crystal	symmetry	case	theory	remark	result
breaking of the Ge-Si bond in a cluster model of SiGe, Ge(SiH3)2(OH)-SiH3, on reaction with HF in the aqueous phase	-	3 additional explicit water molecules, 1 M etchant, direct pathway without adduct formation	r²SCAN-D4/SMD//B3LYP-D4	this method missed its lab check; the change with temperature is unreliable; ωB97M-V's barriers for Ge and SiGe are far above those from measured etch rates	lg(k/s⁻¹) per bond from Eyring theory at 80 °C and c(etchant) = 1 mol/L -10.8
a-In–Ga–Zn–O with cation ratio In:Ga:Zn = 2:1:2	-	Zn atom (neighbours O at 1.97, 1.99 and 1.99 Å; H at 1.86 Å; nearest metal Ga at 2.57 Å; 1.86 Å from the defect) at an O vacancy holding one H (charge 0; as H on metal; the missing O was bonded to 2 In and 2 Zn; nearest metals Zn at 1.9 Å, In at 2.1 Å, In at 2.3 Å, Zn at 2.4 Å and Ga at 2.7 Å)	r²SCAN	not checked against measurements; a learned potential made the glass; it may ionize in a larger cell; the isotropic part lacks core polarization; this form is never the stable one in HSE06	isotropic ⁶⁷Zn hyperfine coupling constant 24.1 MHz; ⁶⁷Zn hyperfine principal value (smallest in magnitude) 13.5 MHz; intermediate-magnitude principal value of the ⁶⁷Zn hyperfine tensor 20.6 MHz; ⁶⁷Zn hyperfine tensor eigenvalue of greatest magnitude 38.2 MHz
F on O's site in amorphous In-Ga-Zn oxide (In:Ga:Zn = 3:2:1)	-	at an O site originally bonded to Ga at 1.89 Å, Zn at 1.94 Å, In at 2.18 Å, In at 2.49 Å, Fermi level at the conduction band minimum, against ½F2 and ½O2	HSE	a learned potential made the glass; not checked against measurements; one site in one model	formation energy of the defect in the +1 charge state -0.78 eV; formation energy of the defect in the -1 charge state 1.89 eV
NiAl	Pm-3m	O in an interstitial position, p(H2O) = p(H2) = 1 bar, assuming no compound formation	RPBE on rescaled r²SCAN geometries	not checked against measurements	log₁₀ ceq (dissolved O atoms per host atom, T = 100 °C) -27.5; log₁₀ ceq (dissolved O atoms per host atom, T = 400 °C) -15.5; log₁₀ ceq (dissolved O atoms per host atom, T = 800 °C) -9.8
Ta	Im-3m	free-standing 0.75 nm diameter [111] nanowire, 7 atoms per repeat, 300 K, current along the wire, by projection on atomic spheres	r²SCAN	magnetic here, unlike the bulk, perhaps spuriously; functionals differ widely on its moments	fraction of the ballistic conductance carried by undercoordinated atoms 96.0 %
low-density amorphous InGaZnO4 (4.75 g/cm³)	-	In atom (bonded to 5 O; 3.59 Å from the defect) at an O vacancy holding one H (charge +1; as H on metal; the missing O was bonded to 2 In and 1 Zn; nearest metals In at 1.7 Å, In at 2.4 Å, Ga at 3.1 Å, Zn at 3.3 Å and In at 3.6 Å)	HSE06 on r²SCAN geometries	such values missed their lab check, which had only other elements; a learned potential made the glass	indium-115 quadrupolar coupling C_Q 372 MHz
fluorine-containing 52.2° asymmetric Σ75 boundary with GB planes (3 -4 0) and (2 -11 10) in bcc tungsten	-	lowest configuration found in the search, areal density 2.66 solute atoms/nm²	r²SCAN	not checked against measurements; the solute changed the boundary's structure	average segregation energy per solute atom, referenced to the solute's most stable site in bulk W (negative = bound) -4.40 eV
bcc-Mo(100) + 1 S adatom/cell	-	cell cross-section parallel to the surface: 159 Å²	LAK + Boltzmann transport	the same calculation in r2SCAN missed its lab check; the bare face reconstructs in this cell	surface diffuseness 1 − p (0 = fully specular) 0.721; one surface's contribution to (ρ − ρ0)d in a thick film 9.70 μΩ cm nm; effective diffuse-scattering area per defect 14.0 Å²; Δ(ρt) relative to the clean surface, per defect per nm² 1.88 μΩ cm nm